| crystal | case | theory | remark | result |
|---|---|---|---|---|
| polar orthorhombic (Pca21) ZrO2 with B on 12.5% of the cation sites and compensating vacancies on 3.12% of the O sites | stress-free, one quasi-random Zr28B4O62 cell, uniform polarization reversal with oxygen crossing the cation planes, through Pbcm | HSE06 on r²SCAN+rVV10 geometries | not checked against measurements; the polar phase is strongly distorted | ferroelectric switching barrier 237.3 meV per formula unit |
| glassy InGaZnO4 | Zn atom (bonded to 4 O at 1.92 to 2.01 Å), defect-free, quenched sample 3 | r²SCAN with semicore states | such values missed their lab check; a learned potential made the glass | QCC C_Q for Zn-67 29.7 MHz |